Computed values

BiO2 (space group C2/c), Zr substituting for Bi (6-fold site), 1 in 12 | PET-MAD-S 1.6 (machine-learned potential) | substitution energy: -6.85 eV
indium aluminum arsenide (InAl7As8) (space group #25), Pb_In, 1 in 4 | DFT-r2SCAN (remark: doubtful) | substitution energy: 1.74 eV